According to HSE06-D3(BJ)//r2SCAN+rVV10 with a CCSD(T) cluster correction, the etch step (*Si)(*SiH)2SiH + HCl(g) → (*Si)(*SiH)SiHCl + *SiH2 (HCl breaking the Si-Si chain bond) on (110) surface of silicon with every outermost atom terminated by a single hydrogen atom (1.25 nm² surface cell) (remark: r2SCAN+rVV10 missed its lab check on barriers) has an activation barrier (from the adsorbed state) of 2.09 eV, a transition-state energy (relative to the separated reactants) of 1.96 eV, a reverse barrier of 1.83 eV and an overall barrier (largest rise from any state to a later one) of 2.09 eV.

According to RPBE//r2SCAN+rVV10, the reaction SiH3CH3(g) → SiH2CH3* + H* (dissociative adsorption; SiH2CH3 goes to the Ge atom and H to the Si atom) at neighbouring atoms of two dimers in one row (bare Si and bare Ge) on clean Si(001)-2×1 (2.36 nm² cell) (remark: r2SCAN+rVV10 missed its lab check on barriers; a state with two lone dangling bonds may have a lower, spin-polarized form) has an activation barrier (from the adsorbed state) of 0.59 eV, a transition-state energy (relative to the separated reactants) of 0.59 eV and a reverse barrier of 1.53 eV.

According to rev-vdW-DF2//r2SCAN+rVV10, the etch step *Zr + *OH + HF(g) → *Zr-F + H2O(g) (HF turning OH into H2O; once the site has reacted with 1 HF) on clean monoclinic ZrO2(001) surface (1.07 nm² surface cell) (remark: not checked against measurements; a barrierless path may exist; a lower path may exist; the surface is metastable, as it has a lower form) has an activation barrier (from the adsorbed state) of 0.58 eV, a transition-state energy (relative to the separated reactants) of -0.17 eV and a reverse barrier (from the adsorbed products) of 0.73 eV.

According to ωB97M-V//r2SCAN+rVV10, the reaction O-H* + SiH2(NEt2)2 → O-SiH(NEt2)2* + H2 (SiH2(NEt2)2 = bis(diethylamino)silane) on methyl-terminated amorphous SiO2 with residual OH (2.8 Si-CH3 and 1.4 OH per nm²), a model of SiOCH (1.45 nm² supercell) (remark: r2SCAN+rVV10 missed its lab check on barriers; one patch of a glass that a learned potential made; the slab may have a lower form) has an activation barrier (from the adsorbed state) of 1.64 eV and a transition-state energy (relative to the separated reactants) of 0.58 eV.

At the rev-vdW-DF2//r2SCAN+rVV10 level, the reaction Ge-H* + SnCl4 → Ge-Cl* + SnHCl3 on H/Ge(100)-(2×1) at one H per dimer atom (1.28 nm² supercell) (remark: r2SCAN+rVV10 missed its lab check on barriers) shows an activation barrier (from the adsorbed state) of 0.71 eV and a transition-state energy (relative to the separated reactants) of 0.34 eV.

At the HSE06-D3(BJ)//r2SCAN+rVV10 level, the etch step (*N)3Si(NH2) + HF(g) + HF(g) → (*N)2SiF(NH2) + *NH + HF(g) (HF breaking the Si-N back bond, with a second HF as the proton's relay) on β-Si3N4(10-10) with 4.5 NH2 and 4.5 NH per nm² (1.32 nm² cell) (remark: r2SCAN+rVV10 missed its lab check on barriers; a higher saddle may lie on the way; a lower adsorbed state, with the proton already passed, may exist; a lower path may exist; a proton is already shared or passed in the adsorbed state; the saddle covers only a later part of the step) shows an activation barrier (from the adsorbed state) of 2.12 eV.

At the r2SCAN+rVV10 level, the reaction Hf(OtBu)4 → Hf(OtBu)3* + OtBu* (Hf(OtBu)4 = tetrakis(tert-butoxo)hafnium) on amorphous HfO2 with 6.7×10¹⁴ OH/cm² (2.39 nm² supercell) (remark: this method missed its lab check on barriers; a higher saddle may lie on the way; an approximate top, which may be no true saddle; one patch of a glass that a learned potential made) shows an activation barrier (from the adsorbed state) of 0.94 eV and a transition-state energy (relative to the separated reactants) of -1.57 eV.

At the ωB97M-V//r2SCAN+rVV10 level, the reaction SiH3CH3(g) → SiH2CH3* + H* (dissociative adsorption) at two neighbouring atoms of a step's edge (bare Si and bare Si) on otherwise H-passivated 4H-SiC(000-1) surface with bilayer-high steps (2.62 nm² surface cell) (remark: r2SCAN+rVV10 missed its lab check on barriers; a barrierless path may exist; a spin crossing wasn't calculated; its electronic state is in doubt) shows an activation barrier (from the adsorbed state) of 0.14 eV, a reverse barrier of 3.20 eV and an overall barrier (largest rise from any state to a later one) of 0.14 eV.